Calculated properties

Formula  Symmetry  Case  Theory  Remark  Result
Al2 B2 Fe2 Pd1(100)  Cmmm  4.3 Å slab  DFT-HSE06  -  calculated bandgap energy 0.00 eV
Ag2 Ge1 Hg1 S2 Se2(110)  Fmm2  5.8 Å slab  DFT-HSE06  -  EA 4.32 eV
NaHF2  Pnnm  -  GW (G0W0 from r2SCAN)  -  calculated bandgap energy 11.82 eV
HfTiMoCo  F-43m  (110) surface, 6.6 Å film  MACE-MPA-0 (machine-learned potential)  -  surface energy 2.11 J m⁻²
Eu1 Fe2 P2(101)  I4/mmm  7.1 Å slab  DFT-r2SCAN  -  density of states within about 0.2 eV of the Fermi energy 0.663 states/eV per atom; spin polarisation in the vicinity of the Fermi level 35.11 %; maximum spin magnetic moment on a single atom 6.810 μB
Ba3LaO4  C2/m  (010) surface, 9.4 Å film  HISS  -  density of states within about 0.2 eV of the Fermi energy 0.309 states/eV per atom
Au1 Ca1 In1 Mg1  Cmc2₁  -  DFT-PBEsol  -  ΘD (elastic) 218.2 K
AlN (aluminum nitride)  -  lithium-on-aluminum substitution, 1 of 36 replaced  DFT (LDA)  doubtful: it includes the strain energy of another functional's geometry  ΔE_sub 6.16 eV
Ga2 La2 Zn1  C2/m  -  r2SCAN+SOC  -  density of states within about 0.4 eV of the Fermi energy 0.598 states/eV per atom
Ca2H3F  Pmc21  -  SevenNet-l3i5+D3(BJ) (machine-learned potential)  -  volume 12.0 Å³ per atom
Ag3 Ba1 Sb2  P1̄  neutral interstitial nitrogen, vs. pure elements, 24 atoms/cell  DFT-r2SCAN  -  E_form 1.23 eV
Cu1 Ga2 Te4  P4̄2m  antimony-on-tellurium substitution, 1 of 16 replaced  DFT-HSE06  doubtful: it includes the strain energy of another functional's geometry  ΔE_sub 0.59 eV